Computed values

Q: What does r2SCAN with HSE06 band edges + a polaron self-interaction correction give for the Bi_{Cd} defect in zinc-blende CdS (remark: spin-orbit coupling matters here, and is left out)?
A: The (0/+) charge transition level above the VBM is 2.04 eV and the (0/+) charge transition level below the CBM is 0.07 eV.

Task: estimate the GGA-PBEsol result for the band of the skeletal bend at N bonded to two C and two Mo (mixed with the skeletal bend at Mo bonded to 10 Mo and N; one mode per cell) at the reacting site after the step SiH3(NiPr2) → SiH3* + NiPr2* on clean Mo(110) surface (cell covering 1.1 square nanometres) (remark: such values missed their lab check in r2SCAN+rVV10; the product may have lower forms).
Answer: harmonic frequency 566 cm-1

Q: What does rev-vdW-DF2 give for the band of the symmetric C-H stretch of CH3 bonded to Si (one mode per cell) at the reacting site after the step SiMe3(NMe2) → SiMe3* + NMe2* on bare (0001) facet of β-phase Si3N4 (cell covering 1.5 square nanometres) (remark: not checked against measurements; the product may have lower forms)?
A: The IR intensity per cell with the field normal to the surface is 5.3 km/mol.

Task: estimate the r2SCAN on r2SCAN+rVV10 geometries result for an N atom (in C4H13N2OSn; bonded to 2 C and Sn) of the adsorbed product of the step O-Sn(NMe2)3* + H2O → O-Sn(NMe2)2(OH)* + HNMe2 (earlier: Sn(NMe2)4 binds at O-H and loses NMe2 as HNMe2) on hydroxylated monoclinic HfO2(-111), with 2.3 terminal OH and 2.3 bridging OH per nm² (coverage 0.76 per nm²) (remark: the product may have lower forms).
Answer: Q_Bader of N (ground state) -1.28 e, Bader charge of N with the core hole (hole charge included) -1.19 e and change in adsorbate Bader electron population from the ground state to the core-hole state (overestimates electron transfer) 0.20

Task: estimate the HSE06 result for the Y_{Hf}–B_{Si} complex in HfSiO4 (space group I41/amd) (charge -1, spin 1/2, about Cs symmetry, nucleus: Hf with 8 O at 2.10 to 2.26 Å, 4.19 Å from the atom with the most spin) (remark: the isotropic part lacks core polarization).
Answer: ¹⁷⁷Hf HFC principal value Aii (lowest in magnitude) 21.4 MHz, ¹⁷⁷Hf principal hyperfine coupling constant (middle by magnitude) 21.4 MHz and ¹⁷⁷Hf HFC principal value Aii (greatest in magnitude) 35.4 MHz

Task: estimate the HISS result for an N vacancy near the interface of Si3N4 deposited on the polar faces of GaN (amorphous Si3N4 on GaN(000-1) (N face), interface no. 2, 1.8 Å from the interface into the Si3N4, site with 3 Si nearest neighbours) (remark: one site in one model; shallow levels aren't counted).
Answer: charge state with minimum formation energy at the GaN VBM 3 e and most stable defect charge when the Fermi energy is at the bottom of the GaN conduction band -1 e

Q: What does HSE06 (partly with r2SCAN force constants) + T-matrix and Boltzmann transport give for the Sb_{In} defect in ZnInGaO4 (space group R3m) (ordered host, 1×10²⁰ defects per cm³ in charge state +2, at 300 K, within the RTA, excluding free-carrier scattering) (remark: the same calculation in r2SCAN missed its lab check on dopants that give free carriers; the defect's scattering is probably a little low; the real, disordered material conducts heat much less well)?
A: The MFP at the 50% point of the phonon thermal conductivity accumulation function is 170 nm.

Task: estimate the HSE06-D3(BJ)//r2SCAN+rVV10 result for the reaction N-AlEt2* + NH2 → N-AlEt(CH2CH2)* + NH3 (hydrogen abstraction by a radical; following N-H* + AlEt3 → N-AlEt2* + C2H6; the grafted Al is bonded to one N and one NH2 of the surface) on NH2/H-terminated AlN(10-10) (one NH2 per surface Al, one H per surface N) (calculated in a cell of 0.93 square nanometers).
Answer: position of the reacted slab's lowest empty electronic state relative to E_vac after release of any product gas -1.40 eV

Q: What does r²SCAN give for Ge on Al's site next to La on Al's site in α-Al2O3 (space group R-3c) (charge +1, atom: O with 2 Al at 1.85 to 1.90 Å, 1 Ge at 1.93 Å and 1 La at 2.53 Å, 1.9 Å from the defect)?
A: The QTAIM atomic charge of O in the ground state is -1.52 e and the O Bader charge variation ΔQ with respect to the perfect lattice is 0.16 e.

Task: estimate the r²SCAN result for In diffusion via vacancies in NbC (space group Fm-3m) (occupying the C lattice site, associated with a missing C atom) (remark: not checked against measurements; activation energies built on it missed their lab check).
Answer: 3D migration barrier 2.75 eV and highest saddle-point energy for solute jumps, relative to the most stable solute–vacancy pair 2.29 eV

Q: What does r²SCAN give for an O atom (bonded to 3 In and 1 Ga at 1.90 to 2.29 Å) in amorphous In-Ga oxide (In:Ga = 1:1) (defect-free, quenched sample 7) (remark: such values missed their lab check; a learned potential made the glass)?
A: The ¹⁷O quadrupolar coupling constant C_Q is 2.02 MHz and the asymmetry ηQ of the quadrupole coupling tensor is 0.23.

Task: estimate the r²SCAN result for the oxygen vacancy with an added hydrogen atom near the interface of Al2O3 deposited on GaN(0001) (1.1 Å deep in a-Al2O3 on Ga-face GaN (0001), interface 1) (remark: one site in one model; includes a wider rearrangement of the stack; not checked against measurements).
Answer: Eb(H) at constant q = +1 (vs. free H atom, Eb > 0 means bound) 3.57 eV and binding energy relative to an isolated H atom with the Fermi level at the conduction band minimum of GaN (positive = bound) 2.97 eV

Q: What does HSE06 ΔSCF on HSE06+D3(BJ) geometries give for a Hf atom (bonded to 4 O at 1.94 to 2.01 Å and 1 Se at 3.15 Å; 4.6 Å from the defect's centre; 1.4 Å into the amorphous HfO2 from the interface) at an O vacancy with added H (charge +3; 0.9 Å into the amorphous HfO2 from the interface) in a stack of a-HfO2-coated WSe2 monolayer (remark: atoms' shifts narrowly missed their lab check; one small model of the interface; includes a wider rearrangement of the stack; an unsure alignment; atoms move off their sites; the passivant doesn't stay bonded at the defect; the frozen core made Hf's shifts 21% too large in test molecules)?
A: The Hf 4f BE shift vs. the same atom without the defect is 0.30 eV.

Q: What does r2SCAN on r2SCAN+rVV10 geometries give for a surface Pt atom (bonded to 9 Pt, and to Si of the adsorbate; 0.1 Å above the adsorbate-free surface's top heavy atom) beside reacted SiHCl3 (split into Cl3Si (on Pt) and H (on Pt)) on clean Pt(111) surface (coverage 0.94 × 10¹⁴ cm⁻²) (remark: other products may be lower)?
A: The Q_Bader of Pt (ground state) is -0.63 e and the Bader charge of Pt with the core hole (hole charge included) is -0.51 e.

Q: What does RPBE//r2SCAN+rVV10 give for the reaction Al(dmae)* + F* + Hdmae(g) → Al(dmae)2* + HF(g) (dmae = 2-dimethylaminoethoxide) at the added Al atom (originally bonded to 5 F) on α-AlF3(01-12) with a single AlF3 ad-unit (simulation cell with a 1.92 nm² cross-section parallel to the surface) (remark: not checked against measurements)?
A: The reaction energy for uptake of the ligand is 1.32 eV.

Task: estimate the HSE06-D3(BJ)//r2SCAN+rVV10 result for the reaction Ge-H* + Ta(NMe2)5 → Ge-NMe2* + TaH(NMe2)4 (ligand's swap with surface hydrogen) on H-terminated Ge(100)-(2×1) with one H per dimer atom (cell cross-section 1.28 nm² parallel to the surface) (remark: not checked against measurements; the saddle covers only part of the step).
Answer: E_act, greatest rise from an energy minimum to a first-order saddle point 1.25 eV, relative energy of the transition state (zero = separated reactants) 0.24 eV, ΔE‡_rev, largest rise from a minimum to a saddle 0.75 eV and maximum uphill energy along the full pathway through desorption, from any state to any later one 1.38 eV

Q: What does r²SCAN give for an In atom (bonded to 4 O; 3.52 Å from the defect) at interstitial H (charge -1; as a hydroxyl; nearest metals Zn at 2.6 Å, Zn at 2.7 Å, In at 2.7 Å, Ga at 3.0 Å and Zn at 3.2 Å) in amorphous multicomponent oxide with In, Ga and Zn cations in a mole ratio of 2:1:2 (remark: not checked against measurements; a learned potential made the glass; it may ionize in a larger cell; metals trap two of the electrons, and in HSE06 such forms are almost never as stable as charge +1; includes a lasting rearrangement of the glass; without the cell's charged background, about 0.2 eV higher per unit of positive charge; with the core hole its sign may differ)?
A: The initial-state chemical shift of the In 1s binding energy from its mean in the defect-free film is 0.05 eV and the In 1s binding energy shift without final-state effects, relative to the same atom in the absence of the defect is -0.04 eV.

Q: What does r2SCAN ΔSCF on HSE06 geometries give for an O atom (bonded to 1 Si at 1.61 Å and 1 Al at 1.75 Å with an angle of 118°; 2.4 Å from the defect's centre; 0.4 Å into the amorphous SiO2 from the interface) at an O vacancy with added H (charge -1; 1.4 Å into the amorphous Al2O3 from the interface) in a stack of Al2O3 on SiO2 (both amorphous) (remark: atoms' shifts narrowly missed their lab check; one small model of the interface; includes a wider rearrangement of the stack; includes this model's interface dipole)?
A: The ΔBE(O 1s) vs. the interior mean of defect-free amorphous Al2O3 is -0.20 eV.

Q: What does r2SCAN+rVV10//rev-vdW-DF2 give for Ti(CH3)Cl3* → Ti(CH3)Cl2* + Cl* on Si-terminated C54-TiSi2(111) with preadsorbed N(CH3)2 at 3.7 nm⁻² (1.36 nm² of surface per periodic cell) (remark: the same calculation in rev-vdW-DF2 missed its lab check on clean surfaces' barriers; the barrier may be far too high, as the path may not begin at the reactant's lowest pose; the saddle has no imaginary mode on a rigid slab; the surface itself rearranges; the layer rearranges into a higher form than its reference, and a lower one may exist)?
A: The forward barrier Ea,fwd, referenced to the adsorbed reactant is 1.32 eV and the transition-state energy referenced to the vapour-phase reactant is 0.73 eV.

Q: What does GGA-PBEsol give for the band of the Ge-Si stretch of Si bonded to three Cl and Ge (mixed with the symmetric Si-Cl stretch of Cl bonded to Si; skeletal bend at Si bonded to three Cl and Ge; one mode per cell) at the reacting site after the step SiCl2(g) + Cl* → SiCl3* (at a surface Ge atom next to Si) on chlorine-terminated Si(001) 2×1 surface (cell covering 2.4 square nanometres) (remark: the product may have lower forms)?
A: The harmonic frequency is 312 cm-1.

Q: What does RPBE//rev-vdW-DF2 give for the reaction Si3H8* → SiH3SiH2SiH2* + H* on Si-terminated tetragonal MoSi2(112) precovered with 3.6 (Cp) per nm² (1.65 nm² of surface per periodic cell) (remark: the layer rearranges into a higher form than its reference, and a lower one may exist; the search may have missed a lower arrangement of the layer)?
A: The transition-state energy relative to the separately adsorbed products is 1.15 eV and the transition-state energy referenced to the vapour-phase reactant is 2.10 eV.

Q: What does r²SCAN give for the P_{i} defect in TiSi (space group Pnma) (p(P2) = 1 bar, compound formation neglected) (remark: not checked against measurements)?
A: The log₁₀ solubility of P (P/host atomic ratio) at 100 °C is -33.8, the log₁₀ solubility of P (P/host atomic ratio) at 400 °C is -21.0 and the log₁₀ solubility of P (P/host atomic ratio) at 800 °C is -14.9.

Q: What does r²SCAN give for an In atom (bonded to 5 O; 3.61 Å from the defect) at an O vacancy (charge +2; the missing O was bonded to 4 In; nearest metals In at 2.0 Å, In at 2.6 Å, In at 2.6 Å, In at 2.7 Å and In at 3.6 Å) in amorphous In-Ga-Zn oxide (In:Ga:Zn = 4:1:1) (remark: such values missed their lab check, which had only other elements; a learned potential made the glass; includes a lasting rearrangement of the glass; the sign means little, as η is near 1)?
A: The ¹¹⁵In NMR quadrupolar coupling parameter C_Q is 78 MHz and the asymmetry ηQ of the quadrupole coupling tensor is 0.97.

Task: estimate the r²SCAN result for the Mg_{B}–C_{N} complex in cubic BN (minimum-energy configuration at every charge state) (remark: not checked against measurements).
Answer: P_min (q = 0), lowest principal value of the elastic dipole tensor Pij (P > 0 for expansion) 20.2 eV, P2 (q = 0), elastic dipole tensor eigenvalue with P1 ≤ P2 ≤ P3 (positive for expansion) 30.4 eV and elastic dipole tensor, max. principal value (q = 0, > 0 for expansion) 30.4 eV

Q: What does r²SCAN give for an O atom (bonded to 4 In; 3.80 Å from the defect) at an O vacancy (charge +2; the missing O was bonded to 2 In and 2 Ga; nearest metals Ga at 2.3 Å, Ga at 2.3 Å, In at 2.4 Å, In at 2.4 Å and In at 3.6 Å) in amorphous In-Ga mixed oxide with a molar In-to-Ga ratio of 2:1 (remark: such values missed their lab check; a learned potential made the glass; the sign means little, as η is near 1)?
A: The ¹⁷O quadrupolar coupling constant C_Q is 1.89 MHz and the asymmetry ηQ of the quadrupole coupling tensor is 0.95.

Task: estimate the r2SCAN+rVV10 with PBEsol's Born charges and ε∞ result for perovskite SrHfO3 with 2 Er substituting for Hf and 1 O vacancy per 8 formula units (lowest-energy config. found, stress = 0, SG Pm, pseudocubic a ≤ b ≤ c, single domain, 0 K, const. strain) (remark: this method missed its lab check).
Answer: average total (electronic + ionic) dielectric constant 25.9, static k-value in the a direction 29.3, static dielectric constant along b 24.1 and static permittivity parallel to the c axis 24.1

Q: What does transition-state theory with Eckart tunneling on ωB97M-V//ωB97X-D3(BJ) give for the gas-phase ligand exchange SiH(N(CH3)2)3 + Zn(C2H5)2 → SiH(CH2CH3)(N(CH3)2)2 + Zn(N(CH3)2)(C2H5) (remark: not checked against measurements)?
A: The high-pressure-limit log₁₀(reaction efficiency per collision) at 100 °C is -20.1, the high-pressure-limit log₁₀(reaction efficiency per collision) at 200 °C is -17.6, the high-pressure-limit log₁₀(reaction efficiency per collision) at 300 °C is -15.8 and the high-pressure-limit log₁₀(reaction efficiency per collision) at 400 °C is -14.6.

Q: What does harmonic transition-state theory on RPBE//rev-vdW-DF2 give for the surface step AlH(CH3)2* + CuCl* → AlH(CH3)2Cl* + Cu* on the Al/Cu-terminated (101) surface of θ-CuAl2 (remark: further bonds break past the saddle)?
A: The lg(kf/s⁻¹) at 200 °C, site-normalised, unit coverages is 9.5, the lg(kf/s⁻¹) at 300 °C, site-normalised, unit coverages is 10.0 and the lg(kf/s⁻¹) at 400 °C, site-normalised, unit coverages is 10.3.

Task: estimate the r²SCAN result for N on C's site next to P on Si's site in 4H-SiC (space group P63mc) (4H polytype, charge 0, Cs symmetry, local vibrational mode: the 2nd highest of 3, mostly of atoms other than the defect's P and N, in a phonon gap).
Answer: fraction of the mode's kinetic energy on a C atom 1.80 Å from the defect's P atom (largest fraction among 3 such atoms) 0.36, 2nd largest fractional contribution to the mode kinetic energy among the 3 C neighbours 1.80 Å away from the P of the defect 0.15, 3rd largest fractional contribution to the mode kinetic energy among the 3 C neighbors 1.80 Å away from the P of the defect 0.13, higher of the kinetic energy distribution (KED) fractions for the 2 silicon atoms 2.52 Å from the defect's phosphorus 0.08, fractional contribution of the defect's phosphorus atom to the kinetic energy of the mode 0.04 and kinetic energy fraction of the mode localized on the smaller contributor of the 2 Si neighbors at 2.52 Å from the defect P 0.04

Task: estimate the r²SCAN result for BAs (F-43m) with Si on 1.56% of the As sites (5.7×10²⁰ cm⁻³) (periodic array of neutral dopants, at the undoped r2SCAN lattice, no spin-orbit coupling) (remark: not checked against measurements).
Answer: EV − EF (undoped host with the same number of holes in jellium) 0.252 eV

Q: What does GGA-PBEsol give for a single Mn adatom at a close-packed step of Ta(110) (remark: the same calculation in r2SCAN+rVV10 missed its lab check on barriers; functionals disagree on its spin)?
A: The terrace hopping barrier, upper terrace is 0.361 eV, the diffusion barrier for hopping along the lower step edge is 0.441 eV, the step-descent barrier by hopping, from the upper step edge is 1.040 eV, the ES barrier for descent by hopping, E_saddle(step) − E_saddle(terrace) is 0.716 eV, the step-down diffusion barrier via atomic exchange, relative to the upper-edge site is 0.441 eV and the ESB for descent by exchange (descent transition state relative to terrace transition state) is 0.116 eV.

Task: estimate the DD-PBE0 on HSE06 geometries result for the Mn_{Ga}–Li_{Ga} complex in α-GaN (charge +1, spin 1/2, about Cs symmetry, nucleus: Ga with 4 N at 1.92 to 2.00 Å, 3.17 Å from the atom with the most spin, mean of 2 alike) (remark: the ground state is unsure; may not be the lowest state of this charge; may be spin-contaminated; the isotropic part lacks core polarization).
Answer: ⁶⁹Ga isotropic hyperfine coupling 61.0 MHz and dipolar hyperfine coupling T(⁶⁹Ga) (A∥ = A_iso + 2T) 4.83 MHz